First-principles data

crystal & system & theory & remark & result \\
\hline
OH-terminated α-cristobalite SiO₂(101) with 4.9 single Si-OH groups per nm² & band of the O-H stretch of hydrogen-bonded OH bonded to Si (the lower in wavenumber of 2 such; one mode per cell) at the reacting site after the step Mg-O-H* + Hf(NMe2)4 → Mg-O-Hf(NMe2)3* + HNMe2 (earlier: MgCp2 binds at O-H and loses Cp as CpH, then H2O replaces the grafted group's Cp with OH, releasing CpH), 1.6 nm² cell & GGA-PBEsol & not checked against measurements; the product may have lower forms; rough, from few k-points & in-plane IR intensity per cell (x + y) 2700 km/mol \\
hydroxylated alpha-Al₂O₃ (0001) carrying 15.3 × 10¹⁴ bridging OH/cm² & band of the C-C stretch of CH2 bonded to C and Si (mixed with the rock of CH3 bonded to C; the higher in wavenumber of 2 such; one mode per cell) at the reacting site after the step O-H* + Si(nPr)Cl3 → O-Si(nPr)Cl2* + HCl, 1.4 nm² cell & rev-vdW-DF2 & not checked against measurements; the product may have lower forms & I_IR per cell (E ⊥ surface) 0.4 km/mol \\
otherwise hydrogen-saturated 2×1 silicon (001) surface & band of the bend of GeH bonded to Ge and two Si (4 modes per cell) at the reacting site after the step Cl* + H* → HCl(g) (with one atom from each of two neighbouring top atoms that aren't dimerised (GeH-Cl and GeH-H); each site atom also has an outer H), 2.4 nm² cell & rev-vdW-DF2 & not checked against measurements; the product may have lower forms & I_IR per cell (E ⊥ surface) 0.2 km/mol \\
(0001) face of beta-Si₃N₄ carrying 6.0 NH₂ sites and 6.0 NH sites per nm² & band of the bend of CH bonded to two C and Ru (the 6th highest in wavenumber of 7 such; 2 modes per cell) at the reacting site after the step Ru(chd)(CO)3 → Ru(chd)(CO)2* + CO (chd = 1,3-cyclohexadiene), 1.5 nm² cell & r2SCAN+rVV10 & not checked against measurements; the product may have lower forms & I_IR per cell (E ⊥ surface) 4.6 km/mol \\
NH₂/H-terminated AlN(101̄0) (one NH₂ on each surface Al, one H on each surface N) & band of the rock of NH2 bonded to Al (mixed with the Al-N stretch of NH2 bonded to Al; 4 modes per cell) at the reacting site after the step N-H* + N-Hf(NH2)3* → (N)2Hf(NH2)2* + NH3 (earlier: HfCl4 binds at N-H and loses Cl as HCl, then NH3 replaces the grafted group's Cl with NH2, releasing HCl (three times)), 0.9 nm² cell & GGA-PBEsol & not checked against measurements; the product may have lower forms & I_IR per cell (E ⊥ surface) 9.7 km/mol \\
bare Ru(0001) surface & band of the umbrella of CH3 bonded to N (mixed with the antisymmetric deformation of CH3 bonded to N; 2 modes per cell) at the reacting site before the step NMe2* → NMe* + CH3* (earlier: NMe2 is adsorbed alone), 1.0 nm² cell & GGA-PBEsol & not checked against measurements & I_IR per cell (E ⊥ surface) 6.2 km/mol \\
bare Ir(111) surface & band of the Mo-O stretch of O bonded to Ir and Mo (one mode per cell) at the reacting site after the step MoO2Cl2 → MoOCl2* + O*, 1.0 nm² cell & GGA-PBEsol & not checked against measurements; the product may have lower forms & I_IR per cell (E ⊥ surface) 0.8 km/mol \\
OH/H-terminated Ge(100)-(2×1) (one of each per dimer, all OH on the same side of the dimer row) & band of the bend of OH bonded to Ge (mixed with the antisymmetric N-C stretch of CH3 bonded to N; rock of CH3 bonded to N; one mode per cell) at the reacting site after the step O-H* + Hf(NMe2)4 → O-Hf(NMe2)3* + HNMe2, 1.3 nm² cell & rev-vdW-DF2 & not checked against measurements; the product may have lower forms & I_IR per cell (E ⊥ surface) 18 km/mol \\
amorphous InGaZnO₄ surface carrying 6.9 × 10¹⁴ OH/cm² & band of the scissor of SiH2 bonded to N and O (one mode per cell) at the reacting site before the step O-SiH2(NHtBu)* + H2O → O-SiH2(OH)* + tBuNH2 (earlier: SiH2(NHtBu)2 binds at O-H and loses NHtBu as tBuNH2), 1.2 nm² cell & GGA-PBEsol & not checked against measurements; one small patch, and a learned potential made the glass & I_IR per cell (E ⊥ surface) 1.2 km/mol \\
bare Mo(110) surface & band of the rock of CH3 bonded to N (the 3rd highest in wavenumber of 4 such; one mode per cell) at the reacting site before the step NMe2* + H* → HNMe2 (earlier: HNMe2 dissociates at a bond to H), 1.1 nm² cell & r2SCAN+rVV10 & not checked against measurements & I_IR per cell (E ⊥ surface) 0.0 km/mol \\
hydroxylated anatase TiO₂(001), with 4.7 terminal OH per nm² & band of the torsion of OH bonded to Ti (the lower in wavenumber of 2 such; 2 modes per cell), 1.3 nm² cell & GGA-PBEsol & not checked against measurements; the real surface's full reconstruction is left out & I_IR per cell (E ⊥ surface) 68 km/mol \\
hydroxylated (111) surface of bixbyite Y₂O₃ with a bridging OH density of 3.1 nm⁻² & band of the Mo-Cl stretch of Cl bonded to Mo (mixed with the skeletal bend at Mo bonded to Cl and three O; one mode per cell) at the reacting site after the step O-H* + MoO2Cl2 → O-MoO2Cl* + HCl, 1.9 nm² cell & GGA-PBEsol & not checked against measurements; the product may have lower forms & I_IR per cell (E ⊥ surface) 64 km/mol \\
OH/4H-SiC(0001) (1 ML, Si on-top sites) & band of the O-H stretch of hydrogen-bonded OH bonded to Si (the highest in wavenumber of 3 such; 3 modes per cell) at the reacting site after the step O-H* + HfCl4 → O-HfCl3* + HCl, 1.0 nm² cell & rev-vdW-DF2 & not checked against measurements; an idealized termination; the product may have lower forms & I_IR per cell (E ⊥ surface) 21 km/mol \\
hydroxylated (001)-oriented monoclinic HfO₂ surface with 7.6 × 10¹⁴ bridging OH/cm² & band of the rock of CH3 bonded to Si (the 3rd highest in wavenumber of 3 such; one mode per cell) at the reacting site after the step O-H* + SiMe3(NMe2) → O-SiMe3* + HNMe2, 1.1 nm² cell & GGA-PBEsol & not checked against measurements; the product may have lower forms & I_IR per cell (E ⊥ surface) 0.0 km/mol \\
hydroxylated monoclinic ZrO2(001), with 7.5 bridging OH per nm² & band of the bend of OH bonded to Mo and two Zr (mixed with the bend of OH bonded to two Zr; the higher in wavenumber of 2 such; one mode per cell) at the reacting site after the step O-H* + MoO2Cl2 → O-MoO2Cl* + HCl, 1.1 nm² cell & GGA-PBEsol & not checked against measurements; the product may have lower forms & I_IR per cell (E ⊥ surface) 39 km/mol \\